Calculated properties

## β-Si3N4(0001) surface with 6.0 NH2/nm² and 6.0 NH/nm², reaction Si-N-H* + TaCl5 → Si-N-TaCl4* + HCl (next cycle's ligand exchange; following N-H* + SiCl4 → N-SiCl3* + HCl and then N-SiCl3* + NH3 → N-SiCl2(NH2)* + HCl and then N-SiCl2(NH2)* + NH3 → N-SiCl(NH2)2* + HCl and then N-SiCl(NH2)2* + NH3 → N-Si(NH2)3* + HCl; the grafted Si is bonded to one NH of the surface), 1.50 nm² supercell
r2SCAN+rVV10 results
vacuum-aligned highest occupied eigenvalue of the initial slab: -4.33 eV
slab LUMO energy relative to vacuum before the reaction step: -0.68 eV
E_HOMO − E_vac of the slab after the reaction step with any gaseous product removed: -5.64 eV
E_LUMO − E_vac of the slab after reaction, with any gaseous byproduct removed: -4.04 eV

## wurtzite AlN with Y on 8.33% of the cation sites, (0001) film at +2% biaxial strain, one quasi-random Al44Y4N48 cell, uniform polarization reversal through the layered hexagonal structure
r2SCAN results
remark: not checked against measurements
barrier height for polarization switching: 277.2 meV per formula unit
E_reversed − E_initial (dopants fixed in place): 0.5 meV per formula unit

## dissociation HCOOH* → CHOH* + O* on the Mo(110) surface precovered with 1.1 toluene molecules per nm², surface cell area 1.75 nm²
rev-vdW-DF2 results
remark: this method missed its lab check on clean surfaces' barriers; any barrier to entering the layer is left out
transition-state energy referenced to the vapor-phase reactant: -1.21 eV

## a-InGaZnO4 terminated by OH at an areal density of 6.9 nm⁻², band of the wag of SiH2 bonded to two O (mixed with the antisymmetric Si-O stretch of O bonded to Ga and Si; one mode per cell) at the reacting site after the step O-H* + O-SiH2(NEt2)* → (O)2SiH2* + HNEt2 (earlier: SiH2(NEt2)2 binds at O-H and loses NEt2 as HNEt2), cell area 1.2 nm²
PBEsol results
remark: not checked against measurements; one small patch, and a learned potential made the glass; the product may have lower forms
IIR per cell (E ⊥ surface): 0.1 km/mol

## Mo in place of one Ti atom 2.8 Å below the Si/Ti-terminated C54-TiSi2(131) surface, axes a < b < c
r2SCAN+rVV10 on rescaled rev-vdW-DF2 geometries results
remark: the same calculation in rev-vdW-DF2 missed its lab check on pure metals
E_sub (Mo replacing Ti, solid Mo and Ti as references): 0.25 eV
E_seg (vs. equivalent site 4.6 Å deep, negative when this site is preferred): 0.07 eV

## [Ti(C6H4O2)2(H2O)2] = [Ti(C6H4O2)2(OH)(H2O)]⁻ + H⁺ in aqueous solution, ligand, in any protonation state: catecholate
ωB97M-V/SMD//B3LYP-D4 with 12 explicit outer waters results
remark: this method missed its lab check; the method's mean absolute error on like measurements is 1.6 log units
pK_a at 25 °C: 1.8
ΔrG° at 25 °C: 10.1 kJ mol⁻¹

## adsorbed atomic N on clean monoclinic ZrO2(001), adsorbate surface density 0.93 × 10¹⁸ m⁻²
RPBE-D3//r2SCAN+rVV10 results
remark: not checked against measurements; distant slab atoms move, so it may depend on the cell's size; the surface is metastable, as it has a lower form; a bond of the surface opens
E_ads (negative for stable adsorption): -2.32 eV
adsorption energy per half N2 molecule consumed, free N2 as reference: 2.74 eV

## amorphous In-Ga-O with In:Ga = 1:1, O atom (bonded to 1 In and 2 Ga; 3.08 Å from the defect) at an O vacancy (charge 0; the missing O was bonded to 2 In and 2 Ga; nearest metals Ga at 1.3 Å, In at 1.9 Å, In at 2.2 Å, Ga at 2.6 Å and Ga at 3.6 Å)
r2SCAN results
remark: not checked against measurements; a learned potential made the glass; with the core hole its sign may differ
initial-state O 1s core-level binding energy shift relative to the O average in the defect-free film: 0.15 eV
O 1s binding energy shift in the initial-state approximation, relative to the same atom without the defect: -0.41 eV